First-principles data

LAK on r2SCAN geometries gives a Ga atom (neighbours O at 1.86, 1.89 and 1.91 Å; nearest metal Zn at 2.80 Å; 2.72 Å from the defect) with the most spin in its sphere at an O vacancy holding one H (charge 0; as H on metal; the missing O was bonded to 2 Ga and 1 Zn; nearest metals Zn at 1.9 Å, Ga at 2.0 Å, Ga at 2.5 Å, Ga at 2.7 Å and Ga at 3.2 Å) in a-Ga-Zn-O (cation ratio Ga:Zn = 2:1) (remark: a learned potential made the glass; this form is never the stable one in HSE06) a net s spin on the atom (in its PAW sphere) of 0.170 electrons, a net p spin on the atom (in its PAW sphere) of 0.111 electrons and a net d spin on the atom (in its PAW sphere) of 0.006 electrons.

HISS gives one added water molecule (whole or as two hydroxyls) in amorphous Ga-Zn oxide (Ga:Zn = 1:1) (at a site beside a void where it rests at charge 0 as two hydroxyls, with O bonded to Ga at 1.85 Å, Zn at 1.99 Å, Zn at 2.49 Å, and O bonded to Ga at 1.98 Å, Zn at 2.01 Å, Zn at 2.09 Å) (remark: a learned potential made the glass; not checked against measurements, and a related check on crystals missed; one site in one model; includes a lasting rearrangement of the glass) an energy as two hydroxyls less that as the whole molecule of -0.36 eV.

r2SCAN+rVV10 predicts that C$_{2}$H$_{2}$(ads) on clean Ru(0001) (adsorbed without dissociation, 0.99/nm²) has a shortest bond from adsorbate C to surface Ru of 2.14 Å, a largest change in C-C bond length on adsorption of 0.225 Å and a largest change in C-H bond length on adsorption of 0.032 Å.

r2SCAN+rVV10 gives CH$_{3}$F adsorbed on the α-cristobalite SiO$_{2}$ (101) surface with 2.4 OSiMe3 nm⁻² and 2.4 OH nm⁻² (adsorbed without dissociation, 0.61/nm²) (remark: not checked against measurements; one of several forms of this termination) an adsorption energy (negative if bound) of -0.43 eV.

HSE06 on r2SCAN+rVV10 geometries predicts that an unsupported w-AlN(0001) film (P6_3mc, 4 cation layers) ((2×2) surface cell, OH⁻ on the positive face and H⁺ on the negative face, 3 of each added per 33 Å²) (remark: not checked against measurements; sensitive to the arrangement of H; the k-mesh can miss a band edge) has an ionisation energy (polarization's positive face) of 5.36 eV, an ionisation energy (polarization's negative face) of 4.15 eV, an electron affinity (polarization's positive face) of 2.02 eV, an electron affinity (polarization's negative face) of 0.80 eV and a theoretical band gap (counting any surface states) of 3.35 eV.

r²SCAN predicts that hexagonal Lu$_{5}$Pb$_{3}$ (space group P6$_{3}$/mcm) (after r2SCAN structural relaxation) has a mean Fermi velocity of 2.93 ×10⁵ m/s.

PBE0-D3(BJ)//ωB97X-D3(BJ) predicts that the Sn⁺ + Br + 2e⁻ channel of gas-phase SnBr electron ionization (remark: not checked against measurements) has a thermochemical threshold energy at 0 K of 10.56 eV.

optB88-vdW//PBE0-D3(BJ) gives the gas-phase reaction Al(CH3)ClF → Al(CH3)Cl + F (remark: not checked against measurements) a reaction enthalpy at 298 K of 655.4 kJ/mol.

CCSD(T)//ωB97X-D3(BJ) gives the gas-phase ion-pair formation e⁻ + iPr → CMe2⁺ + H⁻ + e⁻ (parent molecule: isopropyl radical) (remark: not checked against measurements) a thermochemical threshold energy at 0 K of 11.32 eV.

ωB97M-V//ωB97X-D3(BJ) predicts that the product complex of the gas-phase reaction Ti(N(CH3)2)4 + cyclo[NHSiH2NHSiH2] → Ti(cyclo[NSiH2NHSiH2])(N(CH3)2)3 + HN(CH3)2 (singlet; second reactant: a molecular model of a silazane ring of two Si; surface modeled: silicon nitride) (remark: not checked against measurements; a structure keeps a stray imaginary mode) has an enthalpy at 298 K relative to the separated reactants of -70.3 kJ/mol.

r²SCAN gives rhenium on a lattice site (ReC) in cubic carbon (space group Fd$\bar{3}$m) (lowest formation energy configuration for each q) a transition level above valence band (0/-1) of 2.66 eV, a pressure coefficient of the transition level's height above the valence band (0/-1) of 1 meV/GPa and a pressure coefficient of the transition level's depth below the conduction band (0/-1) of 4 meV/GPa.

a collision-limit estimate on ωB97M(2)//PBE0-D3(BJ) gives the gas-phase reaction MoOCl4 → MoCl4 + O (remark: not checked against measurements) a log10 of an upper bound on the high-pressure rate constant in s⁻¹ (200 °C) of -35.4, a log10 of an upper bound on the high-pressure rate constant in s⁻¹ (300 °C) of -26.2 and a log10 of an upper bound on the high-pressure rate constant in s⁻¹ (400 °C) of -19.7.

r2SCAN on r2SCAN+rVV10 geometries predicts that a surface Mo atom (bonded to H, 2 O and 10 Mo, and to As of the adsorbate; 1.0 Å below the adsorbate-free surface's top heavy atom) beside reacted AsH3 (split into AsH (on Mo) and 2 × H (on Mo)) on Mo(110)-(2×1) with 0.5 ML of O in threefold hollow sites (coverage 0.89 × 10¹⁴ cm⁻²) (remark: other products may be lower) has a Bader charge of Mo (ground state) of 0.71 e and a Bader charge of Mo (with the core hole, counting its charge) of 0.24 e.

PBE0-D3(BJ)/SMD//B3LYP-D4 gives the silicon nitride wet-etch step in which water, aided by H$_{3}$PO$_{4}$, cleaves the Si-N bond of the model cluster Si(NH$_{2}$)(OH)$_{2}$-NHSiH$_{3}$ in aqueous solution (associative pathway, 3 additional explicit waters, etchant concentration 1 mol/L) (remark: this method missed its lab check; the change with temperature is unreliable; probably overstates the barrier, as another protonated group would leave first; ωB97M-V's Si-N barriers are far below those from measured etch rates) a log10 of the Eyring rate per bond in s⁻¹ (80 °C, 1 mol/L of etchant) of 6.0 and a log10 of the Eyring rate per bond in s⁻¹ (160 °C, 1 mol/L of etchant) of 7.4.

HSE06 ΔSCF predicts that an O atom (bonded to 4 Hf at 2.15 to 2.33 Å; 2.2 Å into the amorphous HfO2 from the interface) in a stack of a-HfO$_{2}$/a-SiO$_{2}$ stack (remark: atoms' shifts narrowly missed their lab check; one small model of the interface) has a core-level O 1s binding-energy shift (relative to the mean line inside the amorphous HfO2) of 0.00 eV.

r²SCAN gives a Zn atom (bonded to 5 O; 2.46 Å from the defect) at interstitial H (charge +1; as a hydroxyl; nearest metals Ga at 2.3 Å, Zn at 2.5 Å, In at 2.5 Å, Ga at 2.6 Å and Zn at 2.9 Å) in amorphous phase of In-Ga-Zn-O with 2:1:2 cation stoichiometry (remark: not checked against measurements; a learned potential made the glass; without the cell's charged background, about 0.2 eV higher per unit of positive charge; with the core hole its sign may differ) an initial-state Zn 1s binding-energy shift (relative to its element's mean in the defect-free film) of 0.08 eV and an initial-state Zn 1s binding-energy shift (relative to the same atom without the defect) of 0.20 eV.